Relaxed structures from a DFT study of these cases:
- interstitial N in TiB2 (P6/mmm)
- a neutral B vacancy in TiB2 (P6/mmm)
- N trapped at a vacancy of B in TiB2 (P6/mmm)
- a neutral Ti vacancy in TiB2 (P6/mmm)
- N trapped at a vacancy of Ti in TiB2 (P6/mmm)
- N migration by the interstitial mechanism in TiB2 (P6/mmm)

They can include metastable forms, forms that only their symmetry keeps from distorting, and reference structures, such as a clean host or a free molecule. Many lattices were held, and may come from another functional. Learned potentials proposed many of the starting structures, and made any amorphous part.

A supercell (128 B, 1 N and 64 Ti atoms), relaxed in r2SCAN:
193
Lattice="12.1089 0 0 -6.0545 10.4866 0 0 0 12.9074" pbc="T T T"
Ti 0.004 0.002 0.017
Ti 3.023 0.002 0.016
Ti 1.514 2.616 0.017
B -0.065 1.785 1.53
B 3.091 1.785 1.529
B -4.541 9.539 1.529
B 4.563 0.874 1.601
B 7.568 0.874 1.605
B 10.572 0.874 1.601
B 6.065 1.749 1.606
B 9.07 1.749 1.606
B -0.012 3.515 1.601
B 3.038 3.515 1.602
B 6.057 3.497 1.61
B 9.078 3.497 1.611
B -1.52 4.378 1.606
B 1.513 4.391 1.593
B 4.547 4.378 1.605
B 7.568 4.369 1.611
B -1.514 6.117 1.605
B 1.513 6.126 1.603
B 4.541 6.117 1.604
B 7.568 6.114 1.61
B -3.023 6.981 1.606
B 0.001 6.992 1.604
B 3.026 6.992 1.604
B 6.049 6.981 1.605
B -3.017 8.719 1.601
B 0.007 8.734 1.604
B 3.02 8.734 1.603
B 6.043 8.72 1.602
B -1.495 9.602 1.593
B 1.513 9.611 1.604
B 4.522 9.602 1.593
B 1.514 0.874 1.691
Ti 6.071 0 3.227
Ti 9.064 0 3.227
N 1.516 0.872 3.227
Ti -1.513 2.621 3.227
Ti 4.54 2.62 3.227
Ti 7.568 2.621 3.227
Ti 1.511 2.789 3.227
Ti -3.027 5.243 3.227
Ti 6.055 5.243 3.227
Ti -0.009 5.258 3.227
Ti 3.035 5.258 3.227
Ti -1.505 7.85 3.227
Ti -4.54 7.866 3.227
Ti 1.513 7.865 3.227
Ti 4.532 7.851 3.227
Ti -2.881 10.402 3.227
Ti 5.908 10.405 3.227
B 1.514 0.874 4.764
B 7.568 0.874 4.849
B 6.065 1.749 4.848
B 9.07 1.749 4.848
B 6.057 3.497 4.844
B 9.079 3.497 4.844
B -1.52 4.378 4.848
B 4.547 4.378 4.849
B 7.568 4.369 4.844
B -1.514 6.117 4.849
B 4.541 6.117 4.85
B 7.568 6.114 4.844
B -3.023 6.981 4.848
B 6.049 6.981 4.849
B 4.563 0.874 4.853
B 10.572 0.874 4.854
B -0.065 1.785 4.924
B 3.091 1.785 4.925
B -0.012 3.515 4.854
B 3.038 3.515 4.853
B 1.513 4.391 4.861
B 1.513 6.126 4.851
B 0.001 6.992 4.85
B 3.026 6.992 4.85
B -3.017 8.719 4.853
B 0.007 8.734 4.85
B 3.02 8.734 4.851
B 6.043 8.72 4.853
B -4.541 9.539 4.925
B -1.495 9.602 4.861
B 1.513 9.611 4.85
B 4.522 9.602 4.861
Ti 0.004 0.002 6.438
Ti 3.023 0.002 6.438
Ti 1.513 2.616 6.438
Ti 6.058 0 6.464
Ti 9.077 0 6.464
Ti 4.549 2.627 6.466
Ti 7.568 2.622 6.459
Ti 10.586 2.627 6.465
Ti -3.028 5.243 6.459
Ti -0.002 5.247 6.464
Ti 3.029 5.247 6.463
Ti 6.055 5.243 6.459
Ti -1.512 7.861 6.464
Ti 1.514 7.865 6.461
Ti 4.538 7.862 6.463
Ti 7.568 7.855 6.466
B 1.513 0.874 8.056
B 4.539 0.874 8.069
B 7.568 0.874 8.073
B 10.596 0.874 8.069
B 0 1.748 8.071
B 3.027 1.748 8.073
B 6.056 1.747 8.073
B 9.08 1.747 8.073
B 0.001 3.494 8.069
B 3.027 3.494 8.069
B 6.055 3.496 8.071
B 9.08 3.496 8.071
B -1.514 4.371 8.073
B 1.513 4.369 8.069
B 4.541 4.371 8.073
B 7.568 4.369 8.072
B -1.514 6.117 8.073
B 1.514 6.117 8.071
B 4.541 6.117 8.073
B 7.568 6.116 8.071
B -3.026 6.99 8.073
B 0 6.991 8.071
B 3.026 6.991 8.072
B 6.053 6.99 8.073
B -3.028 8.74 8.069
B -0.001 8.739 8.072
B 3.027 8.739 8.071
B 6.055 8.74 8.069
B -4.541 9.613 8.073
B -1.514 9.613 8.07
B 1.513 9.612 8.071
B 4.541 9.613 8.069
Ti 0 0 9.681
Ti 3.027 0 9.681
Ti 6.055 -0.001 9.681
Ti -1.513 2.621 9.681
Ti 1.514 2.621 9.681
Ti 4.541 2.622 9.681
Ti 7.567 2.621 9.681
Ti -3.027 5.244 9.681
Ti 0.001 5.244 9.681
Ti 3.026 5.244 9.681
Ti 6.053 5.244 9.681
Ti -4.541 7.865 9.681
Ti -1.513 7.865 9.681
Ti 1.514 7.865 9.681
Ti 4.539 7.865 9.681
Ti 3.027 10.485 9.681
B 1.513 0.874 11.306
B 4.539 0.874 11.293
B 7.568 0.874 11.288
B 10.596 0.874 11.293
B 0 1.748 11.29
B 3.027 1.748 11.289
B 6.056 1.747 11.289
B 9.08 1.747 11.289
B 0.001 3.494 11.293
B 3.027 3.494 11.293
B 6.055 3.496 11.29
B 9.08 3.496 11.29
B -1.514 4.371 11.289
B 1.513 4.369 11.292
B 4.541 4.371 11.288
B 7.568 4.369 11.29
B -1.514 6.117 11.288
B 1.514 6.117 11.291
B 4.541 6.117 11.289
B 7.568 6.116 11.29
B -3.026 6.99 11.289
B 0 6.991 11.29
B 3.026 6.991 11.29
B 6.053 6.99 11.288
B -3.028 8.74 11.293
B -0.001 8.739 11.29
B 3.027 8.739 11.291
B 6.055 8.74 11.293
B -4.541 9.613 11.289
B -1.514 9.613 11.292
B 1.513 9.612 11.29
B 4.541 9.613 11.292
Ti 6.058 0 12.898
Ti 9.077 0 12.898
Ti 4.549 2.627 12.896
Ti 7.568 2.622 12.903
Ti 10.586 2.627 12.897
Ti -3.028 5.243 12.903
Ti -0.002 5.247 12.898
Ti 3.029 5.247 12.898
Ti 6.055 5.243 12.902
Ti -1.512 7.861 12.898
Ti 1.514 7.865 12.901
Ti 4.538 7.862 12.898
Ti 7.568 7.855 12.896

A supercell (128 B, 1 N and 64 Ti atoms), relaxed in r2SCAN:
193
Lattice="12.1089 0 0 -6.0545 10.4866 0 0 0 12.9074" pbc="T T T"
Ti 1.511 2.529 0.048
Ti 4.536 2.608 0.008
Ti 7.567 2.619 0
Ti 10.599 2.608 0.009
Ti -0.003 5.236 0.006
Ti 3.029 5.235 0.006
N 1.515 0.421 0.615
B 4.554 0.879 1.638
B 7.567 0.878 1.621
B 10.581 0.88 1.638
B 6.063 1.753 1.625
B 9.071 1.753 1.624
B -0.018 3.519 1.644
B 3.043 3.519 1.644
B 6.058 3.502 1.618
B 9.077 3.502 1.618
B -1.524 4.385 1.622
B 1.513 4.368 1.619
B 4.55 4.385 1.622
B 7.567 4.378 1.615
B -1.518 6.126 1.613
B 1.513 6.115 1.616
B 4.544 6.126 1.613
B 7.567 6.126 1.611
B -3.03 7.006 1.606
B 0.001 6.991 1.614
B 3.025 6.991 1.615
B 6.056 7.005 1.606
B 0.006 8.739 1.616
B 3.02 8.739 1.617
B -3.02 8.755 1.606
B 6.047 8.755 1.606
B -1.498 9.615 1.619
B 1.513 9.613 1.619
B 4.525 9.615 1.618
B -4.541 9.653 1.576
B -0.078 1.811 1.763
B 3.105 1.811 1.765
B 1.513 1.011 1.911
Ti 6.063 0.006 3.235
Ti 9.072 0.006 3.235
Ti 7.567 2.631 3.234
Ti -3.033 5.258 3.229
Ti -0.006 5.259 3.235
Ti 3.032 5.259 3.236
Ti 6.059 5.258 3.23
Ti -4.542 7.874 3.228
Ti -1.514 7.871 3.228
Ti 1.513 7.869 3.229
Ti 4.54 7.871 3.228
Ti 3.062 0.01 3.281
Ti 12.073 0.01 3.28
Ti 4.565 2.646 3.255
Ti 10.569 2.647 3.254
Ti 1.513 2.676 3.274
B 7.568 0.879 4.847
B 6.059 3.506 4.85
B 7.567 4.38 4.845
B -1.517 6.125 4.845
B 1.513 6.127 4.847
B 4.543 6.126 4.845
B 7.567 6.126 4.841
B -3.028 6.999 4.842
B -0.001 6.997 4.844
B 3.027 6.997 4.844
B 6.054 6.999 4.843
B -3.026 8.742 4.85
B 0.001 8.742 4.844
B 3.025 8.742 4.845
B -4.542 9.62 4.847
B 1.513 9.616 4.844
B 4.534 9.617 4.85
B 1.513 0.886 4.862
B 4.549 0.883 4.856
B 10.586 0.883 4.856
B -0.007 1.762 4.863
B 3.032 1.761 4.864
B 6.06 1.755 4.853
B 9.074 1.755 4.853
B -0.008 3.511 4.859
B 3.034 3.511 4.859
B 9.076 3.506 4.85
B -1.519 4.383 4.851
B 1.513 4.386 4.856
B 4.544 4.383 4.852
B 6.052 8.742 4.85
B -1.509 9.617 4.85
Ti 3.03 0.001 6.453
Ti 6.058 0.002 6.454
Ti 9.077 0.002 6.454
Ti 12.104 0.001 6.453
Ti 1.513 2.629 6.458
Ti 4.545 2.628 6.46
Ti 7.567 2.627 6.458
Ti 10.59 2.628 6.459
Ti -3.029 5.248 6.456
Ti -0.002 5.249 6.459
Ti 3.028 5.249 6.458
Ti 6.054 5.248 6.456
Ti -4.541 7.865 6.451
Ti -1.513 7.865 6.453
Ti 1.513 7.864 6.452
Ti 4.538 7.865 6.454
B 1.513 0.872 8.052
B 4.545 0.873 8.057
B 7.567 0.874 8.059
B 10.59 0.873 8.057
B -0.003 1.747 8.061
B 3.028 1.747 8.061
B 6.056 1.748 8.064
B 9.079 1.748 8.064
B -0.003 3.495 8.066
B 3.029 3.495 8.066
B 6.055 3.496 8.066
B 9.08 3.496 8.066
B -1.515 4.369 8.066
B 1.513 4.367 8.067
B 4.541 4.369 8.066
B 7.567 4.369 8.066
B -1.514 6.113 8.065
B 1.513 6.112 8.068
B 4.54 6.113 8.065
B 7.567 6.113 8.063
B -3.026 6.986 8.062
B 0.001 6.987 8.064
B 3.025 6.987 8.064
B 6.052 6.987 8.061
B -3.025 8.733 8.057
B 0.001 8.734 8.06
B 3.025 8.734 8.06
B 6.052 8.733 8.057
B -4.542 9.608 8.053
B -1.51 9.61 8.055
B 1.513 9.608 8.058
B 4.536 9.61 8.055
Ti -3.017 10.475 9.646
Ti 6.042 10.476 9.646
Ti 1.513 2.62 9.662
Ti 4.541 2.618 9.678
Ti 7.567 2.622 9.677
Ti 10.594 2.618 9.677
Ti 0 5.232 9.682
Ti 3.026 5.231 9.682
Ti 6.052 5.236 9.677
Ti 9.083 5.237 9.678
Ti -1.504 7.849 9.666
Ti 4.531 7.849 9.666
Ti 1.513 7.854 9.672
Ti 7.567 7.853 9.662
Ti 0.012 10.481 9.66
Ti 3.014 10.482 9.66
B 1.513 0.852 11.146
B 4.567 0.868 11.248
B 10.568 0.867 11.248
B -4.542 9.589 11.217
B -1.486 9.591 11.232
B 4.512 9.591 11.233
B 7.568 0.87 11.28
B -0.005 1.728 11.27
B 3.03 1.728 11.269
B 6.063 1.748 11.283
B 9.072 1.748 11.283
B 0.003 3.478 11.302
B 3.022 3.477 11.302
B 6.054 3.491 11.293
B 9.081 3.491 11.292
B 1.513 4.348 11.3
B -1.51 4.357 11.297
B 4.536 4.357 11.296
B 7.567 4.366 11.292
B -1.51 6.104 11.29
B 1.513 6.099 11.295
B 4.536 6.104 11.29
B 7.568 6.111 11.287
B -3.022 6.979 11.28
B 0.005 6.977 11.288
B 3.021 6.977 11.288
B 6.047 6.98 11.28
B -3.02 8.723 11.262
B 0.012 8.723 11.276
B 3.015 8.723 11.275
B 6.046 8.723 11.261
B 1.513 9.606 11.28
Ti -2.859 10.439 12.816
Ti 5.885 10.442 12.816
Ti 6.054 5.241 12.905
Ti 9.08 5.241 12.905
Ti 7.569 7.837 12.88
Ti -1.506 7.861 12.899
Ti 1.512 7.859 12.905
Ti 4.532 7.861 12.898
Ti 0.018 10.484 12.903
Ti 3.008 10.484 12.903

A supercell (128 B, 1 N and 64 Ti atoms), relaxed in r2SCAN:
193
Lattice="12.1089 0 0 -6.0545 10.4866 0 0 0 12.9074" pbc="T T T"
Ti 0.015 0.026 0.047
Ti 1.498 2.595 0.046
Ti 3.02 5.231 0.004
Ti 4.547 7.877 0.004
B 1.919 0.639 1.614
B 4.625 0.853 1.614
B 7.545 0.872 1.614
B 10.431 0.897 1.614
N 0.757 1.311 1.613
B 3.19 1.724 1.613
B 6.076 1.749 1.614
B 8.997 1.768 1.614
B -0.407 1.982 1.614
B 3.026 3.473 1.614
B 6.047 3.498 1.614
B 9.039 3.52 1.614
B -0.103 3.625 1.614
B -1.574 4.432 1.614
B 1.494 4.358 1.614
B 4.536 4.367 1.614
B 7.545 4.382 1.614
B -1.524 6.137 1.614
B 1.513 6.112 1.614
B 4.539 6.118 1.614
B 7.562 6.121 1.614
B -3.018 6.971 1.614
B 0.005 6.986 1.614
B 3.028 6.99 1.614
B 6.053 6.996 1.614
B -2.968 8.676 1.614
B 0.021 8.726 1.614
B 3.031 8.741 1.614
B 6.073 8.75 1.614
B -4.439 9.482 1.614
B -1.472 9.588 1.614
B 1.52 9.61 1.614
B 4.541 9.634 1.614
Ti 0.015 0.027 3.18
Ti 9.056 0.005 3.235
Ti 1.497 2.595 3.18
Ti 4.565 2.616 3.235
Ti 7.55 2.631 3.239
Ti 3.019 5.231 3.223
Ti 6.048 5.246 3.231
Ti -0.018 5.262 3.235
Ti 9.064 5.254 3.239
Ti -4.525 7.846 3.235
Ti -1.497 7.854 3.239
Ti 1.519 7.861 3.231
Ti 4.547 7.877 3.223
Ti 0.017 10.477 3.239
Ti 10.508 2.672 3.27
Ti -2.941 10.436 3.27
B 1.518 0.871 4.822
B 10.59 0.879 4.838
B 3.031 1.743 4.838
B -0.006 1.75 4.822
B -0.007 3.497 4.838
B 3.025 3.489 4.832
B 6.05 3.498 4.849
B 1.508 4.365 4.832
B 4.536 4.37 4.843
B 1.515 6.113 4.843
B 4.539 6.117 4.84
B 7.563 6.119 4.849
B 0.004 6.989 4.849
B 3.028 6.99 4.84
B 6.051 6.995 4.843
B 3.031 8.738 4.843
B 6.058 8.743 4.832
B -4.535 9.611 4.838
B 1.517 9.61 4.849
B 4.542 9.619 4.832
B 4.553 0.872 4.857
B 7.565 0.874 4.855
B 6.056 1.747 4.855
B 9.068 1.749 4.857
B 9.067 3.504 4.86
B -1.522 4.38 4.857
B 7.558 4.375 4.852
B -1.516 6.119 4.855
B -3.027 6.989 4.855
B -3.02 8.728 4.857
B 0.009 8.733 4.852
B -1.5 9.604 4.86
Ti 0.002 0.005 6.444
Ti 1.51 2.616 6.444
Ti 3.027 -0.001 6.454
Ti 9.086 0 6.453
Ti 4.535 2.621 6.453
Ti 7.562 2.624 6.461
Ti 10.594 2.622 6.454
Ti 0.002 5.238 6.453
Ti 3.025 5.241 6.453
Ti 6.047 5.247 6.456
Ti 9.076 5.246 6.461
Ti -4.544 7.87 6.453
Ti -1.509 7.861 6.461
Ti 1.519 7.861 6.456
Ti 4.542 7.867 6.453
Ti 0.005 10.484 6.461
B 1.514 0.873 8.067
B 4.54 0.873 8.067
B 7.569 0.874 8.067
B 10.596 0.874 8.067
B -0.002 1.748 8.067
B 3.025 1.747 8.067
B 6.053 1.747 8.067
B 9.081 1.748 8.067
B 0 3.493 8.067
B 3.024 3.494 8.067
B 6.051 3.496 8.067
B 9.08 3.496 8.067
B -1.515 4.369 8.067
B 1.512 4.367 8.067
B 4.537 4.369 8.067
B 7.564 4.371 8.067
B -1.514 6.116 8.067
B 1.515 6.114 8.067
B 4.539 6.118 8.067
B 7.565 6.119 8.067
B -3.028 6.992 8.067
B 0.001 6.988 8.067
B 3.028 6.99 8.067
B 6.052 6.994 8.067
B -3.027 8.739 8.067
B 0.002 8.737 8.067
B 3.03 8.739 8.067
B 6.054 8.741 8.067
B -4.542 9.614 8.067
B -1.513 9.612 8.067
B 1.516 9.612 8.067
B 4.542 9.614 8.067
Ti 0.002 0.005 9.691
Ti 3.027 -0.001 9.681
Ti 9.086 0 9.681
Ti 1.51 2.616 9.691
Ti 4.535 2.621 9.681
Ti 7.562 2.624 9.674
Ti 10.594 2.622 9.681
Ti 0.002 5.238 9.681
Ti 3.025 5.241 9.682
Ti 6.047 5.247 9.679
Ti 9.076 5.246 9.674
Ti -4.544 7.87 9.681
Ti -1.509 7.861 9.674
Ti 1.519 7.861 9.679
Ti 4.542 7.867 9.682
Ti 0.005 10.484 9.674
B 1.518 0.871 11.313
B 4.553 0.872 11.277
B 7.565 0.874 11.28
B 10.59 0.879 11.297
B 3.031 1.743 11.297
B 6.056 1.747 11.28
B 9.068 1.749 11.277
B -0.006 1.75 11.313
B -0.007 3.497 11.297
B 3.025 3.489 11.302
B 6.05 3.498 11.285
B 9.067 3.504 11.275
B -1.522 4.38 11.277
B 1.508 4.365 11.302
B 4.536 4.37 11.292
B 7.558 4.375 11.283
B -1.516 6.119 11.28
B 1.515 6.113 11.292
B 4.539 6.117 11.295
B 7.563 6.119 11.285
B -3.027 6.989 11.28
B 0.004 6.989 11.285
B 3.028 6.99 11.295
B 6.051 6.994 11.292
B -3.02 8.728 11.277
B 0.009 8.733 11.283
B 3.031 8.738 11.292
B 6.058 8.743 11.302
B -4.535 9.611 11.297
B -1.5 9.604 11.275
B 1.517 9.61 11.285
B 4.542 9.619 11.302
Ti 9.056 0.005 12.9
Ti 4.565 2.616 12.9
Ti 7.55 2.631 12.896
Ti 10.508 2.672 12.865
Ti 6.048 5.246 12.904
Ti -0.018 5.262 12.9
Ti 9.064 5.254 12.896
Ti -4.525 7.846 12.9
Ti -1.497 7.854 12.896
Ti 1.519 7.861 12.904
Ti -2.941 10.436 12.865
Ti 0.017 10.477 12.896

A supercell (128 B, 1 N and 64 Ti atoms), relaxed in r2SCAN:
193
Lattice="12.1089 0 0 -6.0545 10.4866 0 0 0 12.9074" pbc="T T T"
Ti -1.505 2.616 0.002
Ti 4.531 2.615 0.001
Ti 7.567 2.621 0
Ti -3.028 5.243 0
Ti 6.054 5.243 0
Ti -4.541 7.875 0.001
N 1.519 0.87 0.383
B 4.55 0.875 1.63
B 7.567 0.874 1.617
B 10.583 0.875 1.631
B 6.061 1.749 1.622
B 9.073 1.748 1.622
B -0.007 3.505 1.631
B 3.032 3.504 1.63
B 6.056 3.497 1.617
B 9.079 3.497 1.616
B -1.519 4.375 1.622
B 1.513 4.377 1.615
B 4.544 4.375 1.622
B 7.567 4.369 1.616
B -1.515 6.117 1.617
B 1.513 6.12 1.617
B 4.54 6.117 1.617
B 7.567 6.115 1.617
B -3.025 6.984 1.622
B 0 6.991 1.618
B 3.026 6.991 1.618
B 6.05 6.984 1.622
B -3.024 8.729 1.63
B 0.002 8.737 1.616
B 3.024 8.737 1.617
B 6.049 8.729 1.63
B -1.508 9.609 1.616
B 1.513 9.612 1.618
B 4.533 9.609 1.615
B 1.512 0.874 1.814
B -0.082 1.794 1.767
B 3.107 1.795 1.769
B -4.542 9.519 1.769
Ti 6.058 0 3.233
Ti 9.076 0 3.233
Ti 1.513 2.638 3.249
Ti 7.568 2.622 3.233
Ti -0.003 5.247 3.233
Ti 3.029 5.247 3.233
Ti 6.054 5.243 3.233
Ti 9.081 5.243 3.233
Ti -1.513 7.861 3.233
Ti 1.512 7.865 3.229
Ti 4.538 7.861 3.233
Ti -3.014 10.479 3.25
Ti 6.04 10.479 3.249
Ti 4.567 2.636 3.254
Ti 10.568 2.637 3.253
Ti 7.568 7.834 3.254
B 1.513 0.874 4.847
B 7.567 0.874 4.846
B 10.589 0.875 4.85
B -0.005 3.5 4.85
B 3.031 3.5 4.85
B 6.057 3.498 4.845
B 9.078 3.497 4.846
B 1.513 4.376 4.846
B 7.567 4.369 4.848
B -1.514 6.117 4.846
B 1.513 6.12 4.844
B 4.54 6.117 4.846
B 7.567 6.113 4.845
B 0 6.992 4.841
B 3.025 6.992 4.842
B 0.002 8.737 4.844
B 3.024 8.737 4.844
B 6.052 8.733 4.85
B -1.509 9.609 4.846
B 1.513 9.611 4.841
B 4.535 9.609 4.846
B 4.546 0.875 4.85
B -0.004 1.75 4.855
B 3.03 1.75 4.856
B 6.059 1.747 4.851
B 9.076 1.747 4.851
B -1.516 4.374 4.851
B 4.541 4.374 4.852
B -3.025 6.987 4.851
B 6.05 6.987 4.852
B -3.026 8.733 4.85
B -4.542 9.608 4.856
Ti 1.513 2.626 6.448
Ti 1.513 7.865 6.449
Ti -3.024 10.484 6.447
Ti 6.05 10.484 6.448
Ti 6.057 -0.001 6.453
Ti 4.545 2.624 6.457
Ti 7.567 2.622 6.457
Ti 10.591 2.624 6.456
Ti -0.001 5.247 6.454
Ti 3.027 5.247 6.453
Ti 6.054 5.243 6.457
Ti 9.08 5.243 6.457
Ti -1.512 7.862 6.453
Ti 4.537 7.863 6.453
Ti 7.567 7.859 6.457
Ti 3.023 10.485 6.454
B 1.513 0.874 8.045
B 4.544 0.875 8.057
B 7.567 0.874 8.061
B 10.591 0.874 8.057
B -0.002 1.749 8.054
B 3.028 1.749 8.054
B 6.057 1.748 8.063
B 9.078 1.748 8.063
B -0.003 3.498 8.057
B 3.029 3.498 8.057
B 6.056 3.497 8.065
B 9.079 3.496 8.065
B -1.516 4.372 8.063
B 1.513 4.372 8.057
B 4.542 4.372 8.063
B 7.567 4.369 8.067
B -1.515 6.117 8.061
B 1.513 6.117 8.063
B 4.54 6.117 8.062
B 7.567 6.115 8.065
B -3.027 6.988 8.063
B 0.001 6.992 8.061
B 3.025 6.992 8.062
B 6.053 6.988 8.063
B -3.027 8.735 8.057
B -0.001 8.739 8.062
B 3.026 8.738 8.063
B 6.053 8.735 8.057
B -4.542 9.61 8.054
B -1.513 9.611 8.057
B 1.513 9.611 8.061
B 4.538 9.612 8.057
Ti 1.513 2.63 9.647
Ti -3.02 10.482 9.647
Ti 6.046 10.482 9.647
Ti 6.061 -0.001 9.668
Ti 9.074 0.001 9.668
Ti 4.542 2.623 9.67
Ti 7.567 2.622 9.678
Ti 10.593 2.622 9.671
Ti -0.005 5.249 9.668
Ti 3.03 5.249 9.668
Ti 6.055 5.242 9.677
Ti 9.08 5.243 9.678
Ti -1.51 7.859 9.668
Ti 1.513 7.865 9.67
Ti 4.536 7.859 9.669
Ti 7.567 7.863 9.67
B 1.513 0.874 11.111
B -0.014 1.756 11.232
B 3.04 1.755 11.231
B -4.541 9.597 11.231
B 4.55 0.872 11.271
B 7.567 0.874 11.285
B 10.585 0.872 11.271
B 6.057 1.748 11.288
B 9.078 1.748 11.288
B -0.004 3.505 11.271
B 3.029 3.504 11.273
B 6.053 3.495 11.292
B 9.081 3.495 11.292
B -1.516 4.372 11.288
B 1.513 4.383 11.257
B 4.542 4.372 11.287
B 7.567 4.369 11.294
B -1.515 6.117 11.285
B 1.513 6.121 11.282
B 4.541 6.117 11.286
B 7.568 6.117 11.292
B -3.027 6.988 11.288
B 0 6.991 11.286
B 3.026 6.991 11.286
B 6.052 6.988 11.287
B -3.022 8.731 11.272
B 0.003 8.736 11.283
B 3.023 8.737 11.282
B 6.048 8.732 11.273
B -1.501 9.605 11.256
B 1.513 9.612 11.286
B 4.528 9.606 11.257
Ti 6.065 0 12.906
Ti 9.071 0.001 12.906
Ti 1.509 2.712 12.867
Ti -0.007 5.251 12.906
Ti 3.032 5.251 12.905
Ti -1.509 7.855 12.906
Ti 1.512 7.865 12.906
Ti 4.536 7.856 12.905
Ti -2.946 10.439 12.865
Ti 5.974 10.445 12.867

A supercell (127 B, 1 N and 64 Ti atoms), relaxed in r2SCAN:
192
Lattice="12.1089 0 0 -6.0545 10.4866 0 0 0 12.9074" pbc="T T T"
Ti 7.568 2.62 0.003
Ti -3.026 5.244 0.003
Ti 6.052 5.244 0.003
Ti 1.513 7.865 0.001
N 1.514 0.874 1.617
B 4.516 0.863 1.613
B 7.568 0.873 1.613
B 10.618 0.863 1.613
B 0.028 1.732 1.614
B 2.997 1.731 1.614
B 6.041 1.747 1.613
B 9.093 1.747 1.613
B 0.02 3.48 1.613
B 3.006 3.48 1.613
B 6.051 3.493 1.613
B 9.085 3.494 1.613
B -1.508 4.36 1.613
B 1.513 4.37 1.613
B 4.533 4.359 1.613
B 7.567 4.37 1.613
B -1.513 6.118 1.613
B 1.513 6.117 1.613
B 4.54 6.118 1.613
B 7.568 6.121 1.613
B -3.033 7.003 1.613
B -0.001 6.991 1.613
B 3.027 6.991 1.613
B 6.059 7.002 1.613
B 0 8.739 1.613
B 3.027 8.739 1.613
B -3.03 8.765 1.613
B 6.057 8.764 1.613
B -4.542 9.646 1.614
B -1.514 9.613 1.613
B 1.513 9.613 1.613
B 4.54 9.613 1.613
Ti 6.05 -0.001 3.228
Ti -1.503 2.615 3.229
Ti 1.513 2.627 3.249
Ti 4.529 2.615 3.229
Ti 7.568 2.62 3.223
Ti -3.026 5.244 3.223
Ti 0.003 5.241 3.228
Ti 3.024 5.24 3.228
Ti 6.052 5.244 3.224
Ti -4.541 7.878 3.229
Ti -1.515 7.869 3.228
Ti 1.513 7.865 3.226
Ti 4.542 7.869 3.228
Ti -3.022 10.483 3.25
Ti 3.031 10.485 3.228
Ti 6.049 10.484 3.249
B 4.541 0.872 4.845
B 7.568 0.874 4.839
B 10.595 0.872 4.845
B 6.054 1.748 4.839
B 9.081 1.748 4.838
B 0.001 3.497 4.845
B 3.025 3.496 4.845
B 6.053 3.495 4.838
B 9.082 3.495 4.838
B -1.514 4.37 4.838
B 1.513 4.373 4.848
B 4.54 4.37 4.839
B 7.568 4.37 4.835
B -1.514 6.117 4.839
B 1.513 6.119 4.841
B 4.541 6.117 4.839
B 7.568 6.118 4.838
B -3.027 6.991 4.839
B -0.001 6.991 4.841
B 3.026 6.991 4.841
B 6.054 6.991 4.839
B -3.026 8.739 4.845
B 0.001 8.738 4.84
B 3.026 8.738 4.841
B 6.053 8.74 4.845
B -1.511 9.611 4.849
B 1.513 9.613 4.841
B 4.537 9.611 4.848
B 1.513 0.874 4.858
B 0 1.748 4.852
B 3.026 1.747 4.853
B -4.541 9.614 4.853
Ti 3.028 -0.001 6.456
Ti 6.055 0 6.454
Ti 9.08 0.001 6.454
Ti 12.108 0 6.456
Ti -1.515 2.622 6.454
Ti 1.513 2.623 6.456
Ti 4.542 2.622 6.454
Ti 7.568 2.622 6.452
Ti -3.028 5.243 6.452
Ti -0.001 5.244 6.454
Ti 3.028 5.244 6.454
Ti 6.054 5.243 6.452
Ti -4.541 7.864 6.454
Ti -1.514 7.864 6.454
Ti 1.513 7.865 6.453
Ti 4.541 7.864 6.454
B 1.514 0.874 8.067
B 4.542 0.874 8.067
B 7.568 0.874 8.067
B 10.594 0.874 8.067
B -0.002 1.748 8.067
B 3.027 1.748 8.067
B 6.055 1.748 8.067
B 9.081 1.748 8.067
B -0.001 3.496 8.067
B 3.028 3.496 8.067
B 6.054 3.496 8.067
B 9.081 3.496 8.067
B -1.515 4.37 8.067
B 1.513 4.37 8.067
B 4.541 4.37 8.067
B 7.567 4.37 8.067
B -1.514 6.117 8.067
B 1.513 6.117 8.067
B 4.54 6.117 8.067
B 7.568 6.117 8.067
B -3.028 6.99 8.067
B 0 6.991 8.067
B 3.027 6.991 8.067
B 6.054 6.991 8.067
B -3.027 8.738 8.067
B 0 8.739 8.067
B 3.027 8.739 8.067
B 6.054 8.738 8.067
B -4.542 9.612 8.067
B -1.513 9.612 8.067
B 1.513 9.613 8.067
B 4.54 9.613 8.067
Ti 3.028 -0.001 9.678
Ti 6.055 0 9.68
Ti 9.08 0.001 9.68
Ti 12.107 0 9.678
Ti -1.515 2.622 9.68
Ti 1.513 2.623 9.678
Ti 4.542 2.622 9.68
Ti 7.568 2.622 9.682
Ti -3.028 5.243 9.682
Ti -0.001 5.244 9.68
Ti 3.028 5.244 9.68
Ti 6.054 5.243 9.682
Ti -4.541 7.864 9.68
Ti -1.514 7.864 9.68
Ti 1.513 7.865 9.681
Ti 4.541 7.864 9.68
B 1.514 0.874 11.277
B 4.541 0.872 11.289
B 7.568 0.874 11.295
B 10.595 0.872 11.289
B 0 1.748 11.282
B 3.026 1.747 11.281
B 6.054 1.748 11.295
B 9.081 1.748 11.295
B 0.001 3.497 11.289
B 3.026 3.497 11.289
B 6.053 3.495 11.296
B 9.082 3.495 11.296
B -1.514 4.37 11.295
B 1.513 4.374 11.286
B 4.54 4.37 11.295
B 7.568 4.37 11.299
B -1.514 6.117 11.295
B 1.513 6.119 11.293
B 4.541 6.117 11.295
B 7.568 6.118 11.296
B -3.027 6.991 11.295
B -0.001 6.991 11.293
B 3.026 6.991 11.293
B 6.054 6.991 11.295
B -3.026 8.739 11.289
B 0.001 8.738 11.294
B 3.026 8.738 11.293
B 6.053 8.74 11.289
B -4.541 9.614 11.281
B -1.511 9.611 11.285
B 1.513 9.613 11.293
B 4.537 9.611 11.286
Ti 6.05 -0.001 12.906
Ti -1.503 2.615 12.905
Ti 1.513 2.629 12.884
Ti 4.529 2.615 12.905
Ti 0.003 5.241 12.906
Ti 3.024 5.241 12.906
Ti -4.541 7.878 12.905
Ti -1.515 7.869 12.906
Ti 4.541 7.869 12.906
Ti -3.021 10.483 12.884
Ti 3.031 10.485 12.906
Ti 6.049 10.484 12.884
